Relaxed structures from a DFT study of Ti(CH3CH(CH3)O)4 adsorbed on Si-terminated C54-TiSi2(111) precovered with 7.7 Cl per nm²

They can include metastable forms and reference structures, such as a clean host or a free molecule. Learned potentials proposed many of the starting structures, and made any amorphous part.

A slab (C12Cl14H28O4Si64Ti33), relaxed in rev-vdW-DF2 with the first 40 atoms held:
155
Lattice="13.9682 0 0 -5.9337 13.0041 0 0 0 30" pbc="T T F"
Si 10.981 0.555 6
Si 1.509 2.181 6
Si 6.006 3.806 6
Si 10.502 5.432 6
Si 1.03 7.057 6
Si 5.526 8.683 6
Si -3.946 10.308 6
Si 0.551 11.934 6
Si 8.08 1.548 6.934
Si -1.392 3.174 6.934
Si 3.104 4.799 6.934
Si 7.601 6.425 6.934
Si -1.871 8.05 6.934
Si 2.625 9.676 6.934
Si 7.122 11.301 6.934
Si -2.35 12.927 6.934
Ti 13.449 0.798 7.256
Ti 3.977 2.423 7.256
Ti 8.473 4.049 7.256
Ti -0.999 5.674 7.256
Ti 3.498 7.3 7.256
Ti 7.994 8.925 7.256
Ti -1.478 10.551 7.256
Ti 3.019 12.176 7.256
Ti 6.051 0.165 8.19
Ti 10.548 1.791 8.19
Ti 1.076 3.416 8.19
Ti 5.572 5.042 8.19
Ti 10.068 6.667 8.19
Ti 0.597 8.293 8.19
Ti 5.093 9.918 8.19
Ti -4.379 11.544 8.19
Si 1.948 1.04 8.512
Si 6.445 2.666 8.512
Si 10.941 4.291 8.512
Si 1.469 5.917 8.512
Si 5.965 7.542 8.512
Si -3.506 9.168 8.512
Si 0.99 10.793 8.512
Si 5.486 12.419 8.512
Si 8.454 0.467 9.424
Si 3.486 3.694 9.438
Si 8.037 5.326 9.438
Si -1.502 6.96 9.431
Si 7.522 10.198 9.436
Si -1.918 11.819 9.424
Si -0.939 2.062 9.469
Si 3.073 8.565 9.47
Si 4.321 1.282 9.704
Si 8.835 2.932 9.721
Si -0.665 4.559 9.744
Si 3.862 6.16 9.712
Si 8.35 7.788 9.716
Si -1.113 9.423 9.694
Si 7.885 12.656 9.725
Si 3.35 11.068 9.751
Si 10.913 0.674 10.486
Si 5.932 3.905 10.525
Si 0.913 7.166 10.477
Si -4.065 10.388 10.552
Si 1.479 2.278 10.685
Si 10.452 5.535 10.658
Si 5.502 8.779 10.661
Si 0.5 12.014 10.654
Ti 6.331 6.376 11.049
Ti -3.619 12.869 11.013
Ti 6.777 1.515 11.096
Ti 11.319 3.14 11.106
Ti 1.824 4.809 11.062
Ti -3.17 8.036 11.115
Ti 1.371 9.624 11.112
Ti 5.855 11.307 11.063
Ti -1.677 10.623 11.832
Ti 3.864 2.441 11.944
Ti 7.881 8.965 11.939
Ti 13.428 0.811 11.989
Ti 8.366 4.097 11.969
Ti -1.107 5.718 12.043
Ti 3.467 7.338 11.961
Si 4.705 0.051 12.121
Si 9.288 1.758 12.107
Si 4.319 4.976 12.127
Si 8.747 6.584 12.137
Si -0.708 8.351 12.146
Ti 2.871 12.183 12.08
Si -0.226 3.305 12.222
Si 3.806 9.811 12.233
Si 8.404 11.452 12.189
Si 11.054 0.324 12.842
Si 1.091 6.998 12.837
Si 6.035 3.399 12.875
Si -3.827 9.949 13.111
Si 1.634 0.995 13.325
Si 10.529 4.428 13.282
Si 5.633 7.561 13.306
Si 0.374 10.918 13.289
Cl -2.609 6.418 13.93
Cl 1.333 12.918 13.941
Cl 2.757 2.738 14.129
Cl 6.715 9.346 14.066
Cl -0.071 4.374 14.165
Cl 3.766 10.817 14.22
Cl 12.438 0.518 14.506
Cl 7.462 3.685 14.467
Cl 2.493 7.098 14.487
Cl 5.835 6.523 15.122
Cl -4.021 12.882 15.086
Cl 10.745 3.515 15.159
Cl -3.811 9.402 15.162
Cl 0.524 10 15.153
H -0.259 6.96 15.975
H 4.496 0.531 16.71
H 3.179 9.002 16.651
H -1.651 11.053 16.779
H 0.176 12.767 16.778
H 4.882 9.417 17.01
H 2.489 11.473 16.993
H -2.182 5.848 17.118
C -0.291 6.921 17.086
H 0.212 4.807 17.178
H 1.623 5.903 17.232
H -2.341 7.626 17.174
C -0.757 12.937 17.336
H 4.178 11.92 17.376
C -1.744 6.772 17.526
C 3.919 9.125 17.457
C 0.584 5.767 17.567
O 0.242 8.146 17.552
C -1.403 11.606 17.708
C 3.233 11.545 17.802
H 4.048 8.154 17.957
H -3.418 12.377 17.973
H 5.417 0.506 18.244
O -0.479 10.828 18.447
C 3.44 10.178 18.452
C -2.676 11.784 18.529
H 2.87 12.271 18.542
H -1.801 6.729 18.625
H 0.577 5.727 18.667
H -3.121 10.807 18.768
Ti 0.479 9.364 18.874
O 2.244 9.744 19.075
H 4.196 10.279 19.256
H -2.449 12.306 19.471
O -0.148 8.692 20.439
H -2.214 8.761 20.442
H -1.439 6.514 21.212
C -1.374 8.684 21.163
H -1.314 10.82 21.524
C -1.487 7.361 21.911
C -1.416 9.887 22.097
H -2.438 7.306 22.462
H -0.658 7.263 22.628
H -2.366 9.919 22.65
H -0.588 9.83 22.82

A slab (C12Cl14H28O4Si64Ti33), relaxed in rev-vdW-DF2 with the first 40 atoms held:
155
Lattice="13.9682 0 0 -5.9337 13.0041 0 0 0 30" pbc="T T F"
Si 10.981 0.555 6
Si 1.509 2.181 6
Si 6.006 3.806 6
Si 10.502 5.432 6
Si 1.03 7.057 6
Si 5.526 8.683 6
Si -3.946 10.308 6
Si 0.551 11.934 6
Si 8.08 1.548 6.934
Si -1.392 3.174 6.934
Si 3.104 4.799 6.934
Si 7.601 6.425 6.934
Si -1.871 8.05 6.934
Si 2.625 9.676 6.934
Si 7.122 11.301 6.934
Si -2.35 12.927 6.934
Ti 13.449 0.798 7.256
Ti 3.977 2.423 7.256
Ti 8.473 4.049 7.256
Ti -0.999 5.674 7.256
Ti 3.498 7.3 7.256
Ti 7.994 8.925 7.256
Ti -1.478 10.551 7.256
Ti 3.019 12.176 7.256
Ti 6.051 0.165 8.19
Ti 10.548 1.791 8.19
Ti 1.076 3.416 8.19
Ti 5.572 5.042 8.19
Ti 10.068 6.667 8.19
Ti 0.597 8.293 8.19
Ti 5.093 9.918 8.19
Ti -4.379 11.544 8.19
Si 1.948 1.04 8.512
Si 6.445 2.666 8.512
Si 10.941 4.291 8.512
Si 1.469 5.917 8.512
Si 5.965 7.542 8.512
Si -3.506 9.168 8.512
Si 0.99 10.793 8.512
Si 5.486 12.419 8.512
Si 8.447 0.468 9.445
Si 3.488 3.696 9.439
Si 8.033 5.33 9.441
Si 7.519 10.205 9.437
Si -1.923 11.822 9.422
Si -0.929 2.061 9.468
Si -1.509 6.966 9.453
Si 3.089 8.559 9.464
Si 4.328 1.289 9.712
Si 8.839 2.929 9.726
Si -0.668 4.56 9.729
Si 3.862 6.156 9.712
Si 8.352 7.802 9.716
Si -1.109 9.422 9.699
Si 3.352 11.07 9.734
Si 7.885 12.659 9.726
Si 10.922 0.693 10.483
Si 5.947 3.877 10.547
Si 0.909 7.178 10.47
Si 10.417 5.537 10.619
Si 5.499 8.79 10.647
Si -4.074 10.365 10.565
Si 0.468 12 10.632
Si 1.478 2.286 10.674
Ti 6.308 6.38 11.04
Ti -3.636 12.873 11.003
Ti 11.345 3.17 11.087
Ti 1.828 4.819 11.059
Ti 1.404 9.637 11.082
Ti 5.858 11.318 11.07
Ti 6.813 1.464 11.239
Ti -3.139 8.001 11.256
Ti -1.719 10.616 11.817
Ti 7.865 8.979 11.947
Ti 13.438 0.828 11.983
Ti 3.846 2.447 11.956
Ti 8.358 4.099 11.957
Ti -1.102 5.728 12.012
Ti 3.488 7.351 11.953
Ti 2.861 12.192 12.047
Si 4.667 0.037 12.122
Si 9.365 1.807 12.136
Si 4.311 4.982 12.137
Si 8.685 6.584 12.115
Si -0.215 3.329 12.227
Si -0.633 8.418 12.19
Si 3.808 9.834 12.233
Si 8.4 11.468 12.2
Si 11.068 0.312 12.843
Si 1.113 6.997 12.831
Si 6.021 3.418 12.907
Si -3.853 9.98 13.147
Si 10.521 4.468 13.217
Si 0.338 10.785 13.209
Si 1.63 1.004 13.324
Si 5.635 7.585 13.303
Cl 7.232 0.227 13.64
Cl -2.676 6.665 13.675
Cl 6.659 9.424 14.034
Cl 2.719 2.78 14.118
Cl -0.132 4.448 14.173
Cl 3.673 10.897 14.216
Cl 12.415 0.604 14.518
Cl 7.465 3.763 14.466
Cl 2.487 7.169 14.495
Cl 5.855 6.593 15.14
Cl -4.014 12.915 15.095
Cl 10.733 3.807 15.19
Cl -3.903 9.447 15.199
Cl 0.521 10.256 15.204
H -0.356 7.317 16.021
H 6.138 0.023 16.601
H 4.549 0.844 16.579
H 3.067 9.134 16.687
H -1.67 11.381 16.815
H 4.794 9.459 17.02
H 2.531 11.648 17.023
H -2.252 6.091 17.084
C -0.405 7.236 17.13
C 5.247 0.26 17.2
H 0.178 5.142 17.153
H -2.482 7.856 17.21
H 1.544 6.287 17.278
H 4.246 11.994 17.392
C -1.858 7.013 17.538
C 3.823 9.22 17.483
C 0.506 6.1 17.585
O 0.064 8.461 17.652
C -1.356 11.984 17.692
C 3.285 11.677 17.826
H 3.909 8.247 17.987
H -3.324 12.849 18.005
H 5.56 0.878 18.056
O -0.419 11.222 18.435
C 3.415 10.303 18.478
H -1.931 6.922 18.633
C -2.577 12.266 18.562
H 2.97 12.426 18.566
H 0.477 6.016 18.683
Ti 0.41 9.697 18.925
H -3.044 11.325 18.889
O 2.201 9.941 19.112
H 4.181 10.361 19.276
H -2.281 12.838 19.454
O -0.258 9.134 20.517
H -2.322 9.246 20.465
C -1.502 9.164 21.208
H -1.618 6.998 21.292
H -1.4 11.304 21.536
C -1.665 7.857 21.975
C -1.542 10.384 22.12
H -2.632 7.833 22.5
H -2.507 10.447 22.645
H -0.859 7.754 22.716
H -0.738 10.319 22.869

A slab (C12Cl14H28O4Si64Ti33), relaxed in rev-vdW-DF2 with the first 40 atoms held:
155
Lattice="13.9682 0 0 -5.9337 13.0041 0 0 0 30" pbc="T T F"
Si 10.981 0.555 6
Si 1.509 2.181 6
Si 6.006 3.806 6
Si 10.502 5.432 6
Si 1.03 7.057 6
Si 5.526 8.683 6
Si -3.946 10.308 6
Si 0.551 11.934 6
Si 8.08 1.548 6.934
Si -1.392 3.174 6.934
Si 3.104 4.799 6.934
Si 7.601 6.425 6.934
Si -1.871 8.05 6.934
Si 2.625 9.676 6.934
Si 7.122 11.301 6.934
Si -2.35 12.927 6.934
Ti 13.449 0.798 7.256
Ti 3.977 2.423 7.256
Ti 8.473 4.049 7.256
Ti -0.999 5.674 7.256
Ti 3.498 7.3 7.256
Ti 7.994 8.925 7.256
Ti -1.478 10.551 7.256
Ti 3.019 12.176 7.256
Ti 6.051 0.165 8.19
Ti 10.548 1.791 8.19
Ti 1.076 3.416 8.19
Ti 5.572 5.042 8.19
Ti 10.068 6.667 8.19
Ti 0.597 8.293 8.19
Ti 5.093 9.918 8.19
Ti -4.379 11.544 8.19
Si 1.948 1.04 8.512
Si 6.445 2.666 8.512
Si 10.941 4.291 8.512
Si 1.469 5.917 8.512
Si 5.965 7.542 8.512
Si -3.506 9.168 8.512
Si 0.99 10.793 8.512
Si 5.486 12.419 8.512
Si 8.526 0.449 9.435
Si 3.553 3.682 9.395
Si 3.034 8.55 9.448
Si -1.934 11.847 9.449
Si 12.997 2.083 9.466
Si 8.031 5.322 9.46
Si -1.459 6.961 9.461
Si 7.519 10.222 9.458
Si 4.353 1.308 9.709
Si 8.81 2.919 9.675
Si -0.647 4.584 9.674
Si 3.848 6.159 9.687
Si 8.329 7.832 9.733
Si -1.126 9.436 9.691
Si 3.363 11.069 9.714
Si 7.889 12.694 9.697
Si 1.568 2.238 10.548
Si 0.475 12.083 10.495
Si 10.919 0.633 10.592
Si 5.87 3.919 10.572
Si 10.424 5.492 10.603
Si 5.421 8.757 10.584
Si -3.971 10.371 10.597
Si 0.947 7.112 10.809
Ti 6.817 1.563 11.047
Ti 1.915 4.736 10.97
Ti 1.299 9.696 10.961
Ti 6.286 6.391 11.061
Ti 11.38 3.13 11.212
Ti 5.847 11.233 11.25
Ti -3.556 12.879 11.177
Ti -3.068 7.989 11.286
Ti 13.423 0.881 11.904
Ti 3.849 2.517 11.892
Ti 8.293 4.055 11.864
Ti -1.139 5.682 11.924
Ti 3.327 7.327 11.864
Ti -1.579 10.663 11.866
Si 0.018 3.385 12.05
Si 8.335 11.514 12.034
Ti 2.968 12.223 11.991
Si 9.191 1.711 12.116
Ti 7.894 8.947 12.063
Si 4.857 0.332 12.222
Si 8.638 6.501 12.185
Si 3.635 9.774 12.158
Si 4.289 4.986 12.252
Si -0.552 8.351 12.261
Si 0.606 11.781 12.84
Si 1.701 1.833 13.148
Si 6.071 3.434 13.096
Si 5.389 7.73 13.188
Si 10.348 4.508 13.258
Si -3.846 9.608 13.292
Si 5.099 12.829 13.29
Cl 11.877 1.922 13.471
Cl -2.702 6.687 13.498
Cl -3.036 11.755 13.535
Cl 6.269 9.926 13.592
Cl -0.019 4.709 13.95
Cl 8.338 7.425 14.233
Cl 3.234 10.687 14.185
Cl 2.194 7.272 14.266
Si 0.213 8.079 14.501
O 5.788 2.964 14.777
O 1.901 1.722 14.898
H 8.38 1.978 14.898
Ti 3.805 2.524 15.093
H 8.031 4.533 15.056
H -5.548 12.482 15.157
Cl 10.735 4.175 15.329
Cl 5.333 7.355 15.283
Cl -3.352 9.334 15.361
Cl 5.448 12.585 15.383
Cl 0.462 9.878 15.51
H 13.055 1.692 15.598
H 7.185 0.895 15.665
C 7.725 1.847 15.773
C 6.759 3.008 15.905
O 3.352 4.033 15.891
C 7.41 4.371 15.946
H 6.661 5.17 15.98
C 1.153 1.269 16.103
H 0.009 3.114 16.14
Cl -0.594 6.976 16.077
H -4.02 12.232 16.052
C -4.975 12.772 16.053
H -1.569 11.685 16.215
O 4.211 1.296 16.326
C -0.137 2.039 16.281
H 3.055 5.973 16.404
H 8.368 1.791 16.665
H 6.126 2.868 16.793
H 8.062 4.45 16.828
H -0.011 12.29 16.841
H 1.833 1.536 16.925
H 0.974 4.73 16.916
C 3.124 5.003 16.924
H -5.556 12.447 16.93
C -1.071 12.129 17.086
H -0.505 1.872 17.306
H 5.236 5.248 17.382
C 4.212 0.439 17.467
C 1.809 4.708 17.625
H 3.156 0.252 17.736
C 4.292 5.041 17.897
H -1.13 11.41 17.916
H 1.844 3.725 18.121
H 5.96 1.303 18.428
H 4.379 4.09 18.442
H 1.62 5.476 18.39
C 4.899 1.111 18.648
H 4.124 5.843 18.631
H 4.41 2.059 18.908
H 4.847 0.449 19.525
